DFT results

PBE0@PBE predicts that the quartz-type GeO<sub>2</sub> (0001) surface (film thickness 9.5 Å) has an EA of 4.0 eV.
r2SCAN+rVV10 predicts that a (1 1 0) slab of rutile (TiO<sub>2</sub>) (film thickness 6.4 Å) has an EA of 5.0 eV. When TiO2 (rutile, P42/mnm) is measured, the electron affinity is 4 eV (single crystal, vacuum-reduced n-type, derived using Au work function 4.9 eV, Au Schottky barrier height).
PBEsol+D3(BJ) gives the chalcopyrite MgSiAs<sub>2</sub> (1 1 0) surface (film thickness 10.5 Å) an EA of 4.3 eV.
PBE predicts that the (11-20) surface of Li2BiNbO6 (R-3) (10.5 Å film) has an EA of 6.2 eV.
LDA predicts that a sheet of Bi3SbTe6 (Pm) (1 layer) has an EA of 4.6 eV.
PBEsol predicts that the CdZnSSe (11-20) surface (R3m, rhombohedral) (film thickness 6.0 Å) has an EA of 4.0 eV.
PW91 gives the (11-20) surface of InGaS3 (R3c) (12.9 Å film) an EA of 4.9 eV.
HSE06 gives a 2D form of ordered Sn<sub>0.75</sub>Ge<sub>0.25</sub>Se (Cm, monoclinic) (2 ML) (remark: doubtful) an EA of 3.4 eV.
LDA gives the (001) surface of rock-salt CaO (Fm-3m) (4.8 Å film) an EA of 1.4 eV. When CaO (Fm-3m) is measured, the electron affinity is 1 eV.
PW91 gives the (11-20) surface of Ga4AlSb5 (R3m) (8.7 Å film) an EA of 4.0 eV.
PBE gives the ZnP<sub>2</sub>O<sub>6</sub> (0 0 1) surface (C2/c, monoclinic) (film thickness 9.5 Å) an EA of 4.8 eV.
PBE+D3(BJ) predicts that a 2D form of InS (R3m, rhombohedral) (2 ML) has an EA of 4.7 eV.
r2SCAN+D3(BJ) predicts that a 2D form of ordered Sn<sub>0.5</sub>Ge<sub>0.5</sub>Se<sub>2</sub> has an EA of 5.6 eV.
PBEsol gives the Au<sub>2</sub>O<sub>3</sub> (0 1 0) surface (Fdd2, orthorhombic) (film thickness 6.4 Å) an EA of 6.4 eV.
LDA gives the Ga<sub>2</sub>Al<sub>2</sub>P<sub>3</sub>As (11-20) surface (R3m, rhombohedral) (film thickness 9.8 Å) an EA of 4.6 eV.
LDA predicts that a 2D form of AsSbSTe<sub>2</sub> (R3m, rhombohedral) (3 ML) (remark: doubtful) has an EA of 4.4 eV.
WC predicts that the orthorhombic SrCuO<sub>2</sub> (0 0 1) surface (film thickness 8.0 Å) has an EA of 3.1 eV.
LAK predicts that the (11-20) surface of Sn2SeTe (R-3m) (8.7 Å film) has an EA of 3.6 eV.
revPBE gives a 2D form of BN (Fmm2, orthorhombic) (4 ML) an EA of 1.8 eV. In experiments on BN (cubic, F-43m), the electron affinity is -0.3 eV.
PBEsol gives the ordered Mg<sub>0.75</sub>Zn<sub>0.25</sub>S (11-20) surface (P-6m2, hexagonal) (film thickness 6.3 Å) an EA of 3.4 eV.
PBE predicts that the ordered Hf<sub>0.5</sub>Zr<sub>0.5</sub>O<sub>2</sub> (0 1 0) surface (Pmmn, orthorhombic) (film thickness 7.2 Å) has an EA of 2.3 eV.
vdW-DF-C09 predicts that the CaLaAlO<sub>4</sub> (1 0 0) surface (I4mm, tetragonal) (film thickness 5.6 Å) has an EA of 1.7 eV.
HSE06@PBE gives the WZ InP (10-10) surface (film thickness 3.6 Å) an EA of 3.1 eV. Measurements on InP (zincblende, F-43m) find an electron affinity of 4.35 eV (300 K).
HSE06@PBE gives the ordered Sn<sub>0.5</sub>Ge<sub>0.5</sub>O<sub>2</sub> (0 1 0) surface (P2<sub>1</sub>/c, monoclinic) (film thickness 7.0 Å) an EA of 6.2 eV.